Simulation summary

1. alpha-V2O5 in Pmmn, (010) surface, 11.7 Å film: DFT-PBEsol conduction band minimum below the vacuum level 5.44 eV; vs observed: V2O5 (Pmmn): electron affinity 6.46 eV
2. Y3Sc2Al2N7 in R3m: DFT-HSE06 calculated largest spacing between adjacent energy levels near the Fermi level 1.099 eV, calculated gap between the highest occupied and lowest unoccupied levels 1.099 eV
3. zinc-blende BP (110) in F-43m, #216, 6.4 Å thick layer: DFT-PBE ionisation energy 5.76 eV
4. ordered PtGe0.5Si0.5, slab model of the (001) surface, thickness ≈ 11 Å, indices referred to the ordered cell, Sn substituted for the outermost Si: vdW-DF-C09 average DOS within approximately ±0.2 eV of the Fermi level 0.254 states/eV per atom
5. Sr2MgB2S6 (100) in C2/m, #12, 14.5 Å thick layer: DFT-PBE ionisation energy 4.02 eV
6. Be4CuCd in F-43m, #216, V_Cu (q = 0), supercell size: 24 atoms: DFT-r2SCAN (remark: doubtful) average DOS within approximately ±0.4 eV of the Fermi level 0.141 states/eV per atom
7. Mn2ZnAl in P4/mmm, (110) surface, 3.8 Å film: DFT (LDA) total magnetic moment per atom 1.73 μB per atom
8. ScInAlN3 (11-20) in P3m1, #156, 9.4 Å thick layer: DFT-PBEsol surface energy 2.19 J/m²
9. Zr3CN (0001) in R-3, #148, 15.8 Å thick layer: DFT-PBE vacuum work function 4.12 eV
10. Fe4Ni (110) in I4/m, #87, 4.4 Å thick layer: DFT-PBEsol vacuum work function 4.14 eV
11. Ga3AlP3As in R3m, #160, P_As (q = 0), supercell size: 32 atoms: DFT-PBEsol average nearest-neighbor outward relaxation at the defect site -0.056 Å, maximum displacement of a host atom from its unrelaxed position 0.071 Å
12. Ge in P-3m1, #164, V_Ge (q = 0), relative to the pure elements, supercell of 36 atoms: DFT-PBEsol E_form 2.14 eV; vs observed: Ge (diamond cubic, Fd-3m): vacancy formation energy 2 eV (approximate, charged vacancies, quenching)
13. WMoS4 in Cm, sheet, 2 layers: PBE+D3(BJ) (remark: doubtful) conduction band minimum below the vacuum level 4.13 eV
14. Pd in Fm-3m, (110) surface, 8.2 Å film: DFT (LDA) calculated band gap 0.00 eV; vs observed: bulk Pd (Fm-3m): band gap 0 eV (a metal, no gap)
15. WMo3Se4Te4 in Imm2, neutral F interstitial, 24-atom cell: rVV10 maximum displacement of a host atom from its unrelaxed position 0.577 Å
16. alpha-cristobalite SiO2 (100) in P43212, #96, 7.6 Å thick layer: DFT-PBE conduction band minimum below the vacuum level 2.30 eV; vs observed: SiO2 (amorphous): electron affinity 0.9 eV (298 K)